We ran DFT-r2SCAN on SrCaAuSi3 (space group Fmmm, No. 69) and found that its reflectance (450 nm) is 46 %, its reflectance (550 nm) is 43 %, its reflectance (633 nm) is 39 % and its reflectance (650 nm) is 38 %. We ran r2SCAN+rVV10 on Ba2S (space group P4/nmm, No. 129) and found that its elastic constant (C11) is 46.0 GPa, its elastic constant (C12) is 20.2 GPa, its elastic constant (C13) is 10.2 GPa, its elastic constant (C33) is 33.5 GPa, its elastic constant (C44) is 12.1 GPa and its elastic constant (C66) is 21.2 GPa. When CdMnGeCl6 (space group P42nm) is calculated with r2SCAN+U+rVV10, the electrons per atom (filled shells, Ge 4p) is 1.5, the electrons per atom (filled shells, Cl 3p) is 5.6 and the band centre from the valence band top (filled shells, Cl 3p) is -2.60 eV. When TiFeRhGa (space group F-43m) is calculated with DFT-HSE06, the calculated band gap is 0.2 eV. When Cs2As2O5 (space group P1) is calculated with DFT-r2SCAN, the electron density of states mass is 1.4 m_e, the effective density of conduction states at 300 K is 4.3e+19 per cm³, the distance to the next conduction band is 0.51 eV, the hole mass is 5.6 m_e, the hole density of states mass is 6.3 m_e and the effective density of valence states at 300 K is 4e+20 per cm³. When SrIrO3 (space group C2/c, No. 15) is calculated with DFT-HSE06, the calculated least direct gap is 0.59 eV. When C8H3BrS3 (space group P21/c, No. 14) is calculated with r2SCAN+rVV10 shifted to the HSE06 gap, the refractive index at 589 nm (along b) is 1.80, the refractive index at 589 nm (nearly perpendicular to the bc plane) is 2.16 and the refractive index at 589 nm (at 4° from c) is 2.34. We ran r2SCAN shifted to the HSE06 gap on BaZnTi2O6 (space group C2/c, No. 15) and found that its onset of direct absorption at 1 per μm is 5.02 eV, its calculated onset above band gap is 0.14 eV, its onset of direct absorption at 10 per μm is 5.41 eV, its direct absorption at 589 nm is 0.00 per μm and its efficiency of an ideal solar cell 0.5 μm thick by direct absorption is 0.0 %. When KAgPuBr6 (space group P-31c, No. 163) is calculated with r2SCAN+rVV10, the energy of formation is -1.4 eV/atom. We ran r2SCAN+rVV10 on ordered Cs1.5K0.5ZnCl4 (space group P-3m1, No. 164) and found that its energy of formation is -2.0 eV/atom. We ran r2SCAN+rVV10 on Ra3MnThS6 (space group R-3c, No. 167) and found that its energy above hull is 0.0 meV/atom, its cohesive energy is 5.18 eV/atom, its density is 6.23 g/cm³ and its formation energy with spin-orbit coupling is -2.149 eV/atom. We ran DFT-r2SCAN on Pd6ScO8 (space group Fm-3m, No. 225) and found that its volume is 14 Å³/atom. When La3CoWO6S3 (space group P63/m, No. 176) is calculated with DFT-r2SCAN, the electron mass (in the ab plane) is 12 m_e and the electron mass (along c) is 1.2 m_e. When Pa6PS5 (space group C2/m) is calculated with DFT-HSE06, the sizes of the largest moments within atomic spheres (Pa) is 0.81 μB. When Cs3Sr2NpO6 (space group C2/m, No. 12) is calculated with r2SCAN+U, the calculated least direct gap is 1.82 eV and the calculated band gap with spin-orbit coupling is 1.59 eV. We ran DFT-r2SCAN on Zr4Ag3 (space group I4/mmm, No. 139) and found that its interband ε2 (0.5 eV) is 64, its interband ε2 (0.75 eV) is 30, its interband ε2 (1 eV) is 26, its interband ε2 (1.25 eV) is 27, its interband ε2 (1.5 eV) is 32 and its interband ε2 (2 eV) is 24.